r²SCAN + T-matrix and Boltzmann transport gives the Sb(Al) defect in AlN (net charge -2 per defect, number density 1 x 10^20/cm^3, scattering by free charge carriers excluded) (remark: this method missed its lab check on dopants that give free carriers; the defect's scattering is probably a little low) a κ_lat perpendicular to c at 300 K of 79.0 W/m·K and a κph(300 K) along c of 86.7 W/m·K. PBEsol (partly with r²SCAN force constants) + T-matrix and Boltzmann transport gives the Au(C) defect in β-SiC (net charge +3 per defect, number density 1 x 10^20/cm^3, scattering by free charge carriers excluded) (remark: the same calculation in r2SCAN missed its lab check on dopants that give free carriers; the defect's scattering is probably a little low; from a small supercell, whose images affect the defect strongly) a phonon thermal conductivity at 300 K with defect-induced force-constant changes but no mass difference of 238 W/m·K. r²SCAN + T-matrix and Boltzmann transport gives a substitutional Cu impurity at the B site in cubic boron arsenide (charge state -2, free-carrier scattering neglected) (remark: this method missed its lab check on dopants that give free carriers) a lattice contribution to the thermal conductivity at 300 K with 1 × 10¹⁷ defects per cm³ of 1420 W/m·K, a kL (300 K, defect conc. 1e18 cm⁻³) of 1180 W/m·K, a κ_lat(300 K) at a defect concentration of 1×10¹⁹ cm⁻³ of 534 W/m·K, a 300 K lattice thermal conductivity at a defect density of 1E20 cm-3 of 150 W/m·K and a phonon thermal conductivity at 300 K and a defect density of 1 × 10²¹ cm⁻³ of 53.1 W/m·K. PBEsol (partly with r²SCAN force constants) + T-matrix and Boltzmann transport predicts that Ni on Mg's site in MgO (Fm-3m) (neutral, 2 unpaired electrons, 1e20 defects/cm³) (remark: the same calculation in r2SCAN missed its lab check; leaves out scattering by the defect's spin or reorientation) has a lattice thermal conductivity at 300 K with a boundary scattering length of 20 nm of 18.2 W/m·K, a lattice thermal conductivity at 300 K with a boundary scattering length of 100 nm of 28.5 W/m·K and a lattice thermal conductivity at 300 K with a boundary scattering length of 1000 nm of 37.6 W/m·K. r²SCAN + T-matrix and Boltzmann transport predicts that the Cl(O) defect in argutite (GeO2) (charge state +1, free-carrier scattering neglected, directionally averaged) (remark: this method missed its lab check on dopants that give free carriers; the defect's scattering is probably a little low; rough, as an atom is too loosely held to be harmonic) has a lattice contribution to the thermal conductivity at 300 K with 1 × 10¹⁷ defects per cm³ of 53.5 W/m·K, a kL (300 K, defect conc. 1e18 cm⁻³) of 53.2 W/m·K, a κ_lat(300 K) at a defect concentration of 1×10¹⁹ cm⁻³ of 51.4 W/m·K, a 300 K lattice thermal conductivity at a defect density of 1E20 cm-3 of 42.8 W/m·K and a phonon thermal conductivity at 300 K and a defect density of 1 × 10²¹ cm⁻³ of 22.5 W/m·K. r²SCAN + T-matrix and Boltzmann transport gives the Sb(B) defect in zincblende BN (charge state 0, 1×10²⁰ defects per cm³) (remark: this method missed its lab check) a lattice thermal conductivity at 300 K with defect scattering from the mass difference only of 328 W/m·K and a phonon thermal conductivity at 300 K with defect-induced force-constant changes but no mass difference of 294 W/m·K. PBEsol (partly with r²SCAN force constants) + T-matrix and Boltzmann transport gives Sn on Ga's site in zinc-blende GaSb (F-43m) (charge +1, no free-carrier scattering, 1e20 defects/cm³) (remark: the same calculation in r2SCAN missed its lab check on dopants that give free carriers; the defect's scattering is probably a little low; the host's gap nearly or wholly closes in this functional) a phonon thermal conductivity at 300 K with defect-induced force-constant changes but no mass difference of 27.7 W/m·K. PBEsol (partly with r²SCAN force constants) + T-matrix and Boltzmann transport gives P on O's site in β-Ga2O3 (C2/m) (threefold (two tetrahedral Ga neighbors) O site, charge -1, P relaxed off the site, no free-carrier scattering, 1e20 defects/cm³, averaged over directions) (remark: the same calculation in r2SCAN missed its lab check on dopants that give free carriers; the defect's scattering is probably a little low) a lattice thermal conductivity at 300 K with a boundary scattering length of 20 nm of 4.82 W/m·K, a lattice thermal conductivity at 300 K with a boundary scattering length of 100 nm of 7.32 W/m·K and a lattice thermal conductivity at 300 K with a boundary scattering length of 1000 nm of 10.8 W/m·K. HSE06 (partly with r²SCAN force constants) + T-matrix and Boltzmann transport gives the Cu(C) defect in diamond (C) (charge q = 0, 2S = 3, n_def = 1×10²⁰ cm⁻³) (remark: the same calculation in r2SCAN missed its lab check; leaves out scattering by the defect's spin or reorientation; from a small supercell, whose images affect the defect strongly) a lattice thermal conductivity at 300 K with a boundary scattering length of 20 nm of 64.8 W/m·K, a lattice thermal conductivity at 300 K with a boundary scattering length of 100 nm of 179 W/m·K and a lattice thermal conductivity at 300 K with a boundary scattering length of 1000 nm of 350 W/m·K. HSE06 (partly with r²SCAN force constants) + T-matrix and Boltzmann transport predicts that the S(N) defect in GaN (net charge +1 per defect, number density 1 x 10^20/cm^3, scattering by free charge carriers excluded) (remark: the same calculation in r2SCAN missed its lab check on dopants that give free carriers; the defect's scattering is probably a little low) has a κ_lat perpendicular to c at 300 K of 163 W/m·K and a κph(300 K) along c of 158 W/m·K. HSE06 (partly with r²SCAN force constants) + T-matrix and Boltzmann transport predicts that the Sc(In) defect in ZnInGaO4 (R3m, #160) (ordered approximant, 1×10²⁶ neutral defects/m³) (remark: the same calculation in r2SCAN missed its lab check; the real, disordered material conducts heat much less well) has a κ_lat perpendicular to c at 300 K of 26.7 W/m·K and a κph(300 K) along c of 18.9 W/m·K. PBEsol (partly with r²SCAN force constants) + T-matrix and Boltzmann transport gives the N(P) defect in InP (charge state 0, 1×10²⁰ defects per cm³) (remark: the same calculation in r2SCAN missed its lab check) a lattice thermal conductivity at 300 K with defect scattering from the mass difference only of 48.8 W/m·K and a phonon thermal conductivity at 300 K with defect-induced force-constant changes but no mass difference of 34.1 W/m·K. HSE06 (partly with r²SCAN force constants) + T-matrix and Boltzmann transport gives Hf on In's site in zinc-blende InAs (F-43m) (charge +1, no free-carrier scattering) (remark: the same calculation in r2SCAN missed its lab check on dopants that give free carriers; the defect's scattering is probably a little low) a lattice contribution to the thermal conductivity at 300 K with 1 × 10¹⁷ defects per cm³ of 27.2 W/m·K, a kL (300 K, defect conc. 1e18 cm⁻³) of 27.0 W/m·K, a κ_lat(300 K) at a defect concentration of 1×10¹⁹ cm⁻³ of 25.3 W/m·K, a 300 K lattice thermal conductivity at a defect density of 1E20 cm-3 of 17.5 W/m·K and a phonon thermal conductivity at 300 K and a defect density of 1 × 10²¹ cm⁻³ of 7.82 W/m·K. HSE06 (partly with r²SCAN force constants) + T-matrix and Boltzmann transport predicts that the Rh(In) defect in bixbyite In2O3 (Ia-3, #206) (S6 site of the In sublattice, no net charge) (remark: the same calculation in r2SCAN missed its lab check) has a lattice contribution to the thermal conductivity at 300 K with 1 × 10¹⁷ defects per cm³ of 12.8 W/m·K, a kL (300 K, defect conc. 1e18 cm⁻³) of 12.8 W/m·K, a κ_lat(300 K) at a defect concentration of 1×10¹⁹ cm⁻³ of 12.7 W/m·K, a 300 K lattice thermal conductivity at a defect density of 1E20 cm-3 of 12.4 W/m·K and a phonon thermal conductivity at 300 K and a defect density of 1 × 10²¹ cm⁻³ of 10.3 W/m·K. PBEsol (partly with r²SCAN force constants) + T-matrix and Boltzmann transport predicts that the Mg(i) defect in alpha-Al2O3 (net charge +2 per defect, number density 1 x 10^20/cm^3, scattering by free charge carriers excluded) (remark: the same calculation in r2SCAN missed its lab check on dopants that give free carriers; the defect's scattering is probably a little low) has a κ_lat perpendicular to c at 300 K of 30.0 W/m·K and a κph(300 K) along c of 29.9 W/m·K. PBEsol (partly with r²SCAN force constants) + T-matrix and Boltzmann transport predicts that the F(i) defect in Si (charge state -1, free-carrier scattering neglected) (remark: the same calculation in r2SCAN missed its lab check on dopants that give free carriers) has a lattice contribution to the thermal conductivity at 300 K with 1 × 10¹⁷ defects per cm³ of 131 W/m·K, a kL (300 K, defect conc. 1e18 cm⁻³) of 130 W/m·K, a κ_lat(300 K) at a defect concentration of 1×10¹⁹ cm⁻³ of 120 W/m·K, a 300 K lattice thermal conductivity at a defect density of 1E20 cm-3 of 88.5 W/m·K and a phonon thermal conductivity at 300 K and a defect density of 1 × 10²¹ cm⁻³ of 48.1 W/m·K. PBEsol (partly with r²SCAN force constants) + T-matrix and Boltzmann transport predicts that the W(Ge) defect in zincblende GeSi (ordered structure, neutral charge state, 2 unpaired electrons, defect concentration 1×10²⁰ cm⁻³) (remark: the same calculation in r2SCAN missed its lab check; leaves out scattering by the defect's spin or reorientation; from a small supercell, whose images affect the defect strongly; the real, disordered material conducts heat much less well) has a lattice thermal conductivity at 300 K with defect scattering from the mass difference only of 46.7 W/m·K and a phonon thermal conductivity at 300 K with defect-induced force-constant changes but no mass difference of 51.4 W/m·K. PBEsol (partly with r²SCAN force constants) + T-matrix and Boltzmann transport predicts that Pt on Si's site in beta-Si3N4 (P63/m) (charge -4, Pt relaxed off the site, no free-carrier scattering, 1e20 defects/cm³) (remark: the same calculation in r2SCAN missed its lab check on dopants that give free carriers; the defect's scattering is probably a little low; this method makes the pure crystal's conductivity far too high) has a κ_lat perpendicular to c at 300 K of 29.4 W/m·K and a κph(300 K) along c of 52.6 W/m·K. r²SCAN + T-matrix and Boltzmann transport gives Ta on Al's site in zinc-blende AlAs (F-43m) (neutral, 2 unpaired electrons, 1e20 defects/cm³) (remark: this method missed its lab check; leaves out scattering by the defect's spin or reorientation) a lattice thermal conductivity at 300 K with defect scattering from the mass difference only of 32.9 W/m·K and a phonon thermal conductivity at 300 K with defect-induced force-constant changes but no mass difference of 59.2 W/m·K. r²SCAN + T-matrix and Boltzmann transport predicts that the H(P) defect in c-BP (neutral charge state, relaxed off-site H configuration) (remark: this method missed its lab check) has a lattice contribution to the thermal conductivity at 300 K with 1 × 10¹⁷ defects per cm³ of 470 W/m·K, a kL (300 K, defect conc. 1e18 cm⁻³) of 451 W/m·K, a κ_lat(300 K) at a defect concentration of 1×10¹⁹ cm⁻³ of 344 W/m·K, a 300 K lattice thermal conductivity at a defect density of 1E20 cm-3 of 153 W/m·K and a phonon thermal conductivity at 300 K and a defect density of 1 × 10²¹ cm⁻³ of 49.7 W/m·K. r²SCAN + T-matrix and Boltzmann transport gives the B(Ga) defect in GaP (charge state 0, 1×10²⁰ defects per cm³) (remark: this method missed its lab check) a lattice thermal conductivity at 300 K with a boundary scattering length of 20 nm of 6.50 W/m·K, a lattice thermal conductivity at 300 K with a boundary scattering length of 100 nm of 15.2 W/m·K and a lattice thermal conductivity at 300 K with a boundary scattering length of 1000 nm of 34.9 W/m·K. PBEsol (partly with r²SCAN force constants) + T-matrix and Boltzmann transport gives P on Zn's site in wurtzite ZnO (P63mc) (charge +3, no free-carrier scattering, 1e20 defects/cm³, averaged over directions) (remark: the same calculation in r2SCAN missed its lab check on dopants that give free carriers; the defect's scattering is probably a little low) a lattice thermal conductivity at 300 K with a boundary scattering length of 20 nm of 6.64 W/m·K, a lattice thermal conductivity at 300 K with a boundary scattering length of 100 nm of 10.3 W/m·K and a lattice thermal conductivity at 300 K with a boundary scattering length of 1000 nm of 15.6 W/m·K. HSE06 (partly with r²SCAN force constants) + T-matrix and Boltzmann transport predicts that Ti on Ga's site in zinc-blende GaAs (F-43m) (charge +1, no free-carrier scattering) (remark: the same calculation in r2SCAN missed its lab check on dopants that give free carriers; the defect's scattering is probably a little low; from a small supercell, whose images affect the defect strongly) has a lattice contribution to the thermal conductivity at 300 K with 1 × 10¹⁷ defects per cm³ of 46.2 W/m·K, a kL (300 K, defect conc. 1e18 cm⁻³) of 45.8 W/m·K, a κ_lat(300 K) at a defect concentration of 1×10¹⁹ cm⁻³ of 42.9 W/m·K, a 300 K lattice thermal conductivity at a defect density of 1E20 cm-3 of 29.3 W/m·K and a phonon thermal conductivity at 300 K and a defect density of 1 × 10²¹ cm⁻³ of 12.1 W/m·K. PBEsol (partly with r²SCAN force constants) + Boltzmann transport (3- and 4-phonon and isotope scattering) predicts that monoclinic ZrO2 (P21/c) (averaged over directions) (remark: not checked against measurements; the host's anharmonic force constants fit less well than usual) has a lattice thermal conductivity at 300 K with a boundary scattering length of 20 nm of 5.17 W/m·K, a lattice thermal conductivity at 300 K with a boundary scattering length of 100 nm of 7.63 W/m·K and a lattice thermal conductivity at 300 K with a boundary scattering length of 1000 nm of 9.95 W/m·K. HSE06 (partly with r²SCAN force constants) + T-matrix and Boltzmann transport gives the Zn(Be) defect in wurtzite BeO (P63mc, #186) (direction-averaged, q = -2, n_def = 1e20 cm⁻³, carrier-phonon scattering not included) (remark: the same calculation in r2SCAN missed its lab check on dopants that give free carriers; the defect's scattering is probably a little low) a lattice thermal conductivity at 300 K with a boundary scattering length of 20 nm of 35.7 W/m·K, a lattice thermal conductivity at 300 K with a boundary scattering length of 100 nm of 62.7 W/m·K and a lattice thermal conductivity at 300 K with a boundary scattering length of 1000 nm of 86.6 W/m·K.